## bare W(110), H2O adsorbed on a full inhibitor layer of 1-hexyne (bound by BuCCH → C6H9* + ½ H2; 5.4 per nm²), 1.48 nm² cell
transition-state theory on optB88-vdW//r2SCAN+rVV10 results
remark: r2SCAN+rVV10 missed its lab check on layers' densities and losses
Arrhenius E_des for intact molecular desorption at 250 °C: 0.30 eV
log10 of the rate coefficient for molecular desorption in s⁻¹ at 150 °C: 11.4
log10 of the rate coefficient for molecular desorption in s⁻¹ at 250 °C: 12.1
log10 of the rate coefficient for molecular desorption in s⁻¹ at 350 °C: 12.5
log10 of the rate coefficient for molecular desorption in s⁻¹ at 450 °C: 12.8

## TiN(111) + 1 ML O (next-layer N sites) + 1/3 ML H (on O), dicarbonyl(cyclopentadienyl)cobalt adsorbed, 0.93 nm² surface unit cell
transition-state theory on r2SCAN+rVV10 results
remark: not checked against measurements
Arrhenius E_des for intact molecular desorption at 250 °C: 0.86 eV
log10 of the frequency factor for molecular desorption in s⁻¹ at 250 °C: 17.7
log10 of the rate coefficient for molecular desorption in s⁻¹ at 150 °C: 7.4
log10 of the rate coefficient for molecular desorption in s⁻¹ at 250 °C: 9.4
log10 of the rate coefficient for molecular desorption in s⁻¹ at 350 °C: 10.7
log10 of the rate coefficient for molecular desorption in s⁻¹ at 450 °C: 11.6

## bare ruthenium(0001), bis(cyclopentadienyl)nickel adsorbed on a full inhibitor layer of aniline (bound by aniline → C6H6N* + ½ H2; 1.9 per nm²), less one molecule per cell,, 1.57 nm² surface unit cell
transition-state theory on rev-vdW-DF2//r2SCAN+rVV10 results
remark: not checked against measurements; with estimated vibrations
Arrhenius E_des for intact molecular desorption at 250 °C: 3.39 eV
log10 of the rate coefficient for molecular desorption in s⁻¹ at 150 °C: -20.9
log10 of the rate coefficient for molecular desorption in s⁻¹ at 250 °C: -13.1
log10 of the rate coefficient for molecular desorption in s⁻¹ at 350 °C: -7.9

## non-crystalline SiO2 with 4.1 surface OH groups per square nanometer, HfCl4 adsorbed on a full inhibitor layer of octylphosphonic acid (bound by OctPO3H2 + OH* → PC8H18O3* + H2O; 4.1 per nm²), less one molecule per cell,, 1.45 nm² surface unit cell
transition-state theory on r2SCAN+rVV10 results
remark: not checked against measurements; it binds more strongly between the inhibitors; one patch of a glass that a learned potential made; rates may be too high at low temperature; the reference layer relaxed to a lower form; the slab has a lower form; with estimated vibrations
Arrhenius E_des for intact molecular desorption at 250 °C: 0.54 eV
log10 of the frequency factor for molecular desorption in s⁻¹ at 250 °C: 16.5
log10 of the rate coefficient for molecular desorption in s⁻¹ at 150 °C: 10.0
log10 of the rate coefficient for molecular desorption in s⁻¹ at 250 °C: 11.3
log10 of the rate coefficient for molecular desorption in s⁻¹ at 350 °C: 12.1

## non-crystalline HfO2 with 6.7 surface OH groups per square nanometer, tris(methylcyclopentadienyl)yttrium adsorbed on a full inhibitor layer of butanethiol (bound by BuSH + OH* → C4H9S* + H2O; 3.3 per nm²), 1.19 nm² surface unit cell
transition-state theory on HSE06-D3(BJ)//r2SCAN+rVV10 results
remark: not checked against measurements; crowded by its periodic images; one patch of a glass that a learned potential made; with estimated vibrations
Arrhenius E_des for intact molecular desorption at 250 °C: 0.81 eV
log10 of the rate coefficient for molecular desorption in s⁻¹ at 150 °C: 8.5
log10 of the rate coefficient for molecular desorption in s⁻¹ at 250 °C: 10.4
log10 of the rate coefficient for molecular desorption in s⁻¹ at 350 °C: 11.6